Calculated properties

Q: What does r2SCAN+rVV10 give for the reaction O-H* + Si2Cl6 → O-Si(SiCl3)Cl2* + HCl at a full inhibitor layer of (dimethylamino)trimethylsilane (bound by SiMe3(NMe2) + H* → SiC3H9* + C2H7N; 2.8 per nm²) on non-crystalline SiO2 with 4.1 surface OH groups per square nanometer (1.45 nm² cell) (remark: one patch of a glass that a learned potential made; the slab has a lower form)?
A: The reacting H-Cl distance at the transition state is 1.64 Å, the reacting Si-O distance at the transition state is 1.78 Å, the reacting O-H distance at the transition state is 1.12 Å and the reacting Si-Cl distance at the transition state is 2.63 Å.